1. ScTaB$_4$ (Pmmm, no. 47), titanium-for-scandium substitution (Ti$_{\mathrm{Sc}}$), site fraction 1/4: PBE energy of substitution 0.0 eV
2. CoNiGeSi (1 1 0) (Pmm2, no. 25), 6.7 Å thick film: PBEsol density of states within about 0.2 eV of the Fermi energy 0.702 states/eV per atom
3. In$_3$GaSe$_4$ (P3m1, no. 156): HSE06@PBE calculated largest energy gap near the Fermi level 0.977 eV, calculated gap between the highest occupied and lowest unoccupied levels 0.977 eV
4. LiCdO2 (R-3m), (11-20) surface, 4.8 Å film: PBEsol WF 5.4 eV
5. K$_2$TaNbO$_6$ (Pm, no. 6), hafnium-for-niobium substitution (Hf$_{\mathrm{Nb}}$), site fraction 1/4: r2SCAN calculated largest energy gap near the Fermi level 2.466 eV, calculated gap between the highest occupied and lowest unoccupied levels 0.000 eV; vs lab value: undoped KTa0.5Nb0.5O3 (alloy): band gap = 3.6 eV
6. rock-salt NaF (Fm-3m), neutral H interstitial, 32-atom cell: LDA net magnetic moment of the simulation cell (spin only) 1 μ_B, max. atomic spin moment m$_s$ 0.229 μ_B
7. chalcopyrite CuGaSe$_2$ (1 1 0), 8.1 Å thick film: PBE calculated electronic band gap 1.0 eV; vs lab value: bulk CuGaSe2 (chalcopyrite, I-42d): band gap = 1.68 eV
8. InGaAlP$_3$ (Cm, no. 8): PBEsol smallest interatomic separation 2.353 angstrom